{"compound": "L10 AlTi", "method": "SCAN+rVV10", "density of states N(E) averaged over approximately EF ± 0.4 eV [states/eV per atom]": 0.794}
{"compound": "Ge3Sb2Se2Te4", "space_group": "Cm", "system": "neutral Se-on-Sb antisite (site 2 of 2), 33-atom cell, from the pure elements", "method": "LDA", "remark": "doubtful: it includes the strain energy of another functional's geometry", "formation energy E_f [eV]": 0.94}
{"compound": "AlCo4Mn3", "space_group": "#139", "method": "PBEsol+DMFT", "largest paramagnetic-state d-shell local moment at long times [μB]": 3.285, "largest instantaneous d-shell magnetic moment [μB]": 3.498}
{"compound": "Al5Ga3P2Sb6", "space_group": "#6", "method": "LAK", "remark": "doubtful: it includes the strain energy of another functional's geometry", "energy relative to the composition-weighted average of Ga4PSb3 and Al4PSb3 in their R3m forms [meV atom⁻¹]": 7.594}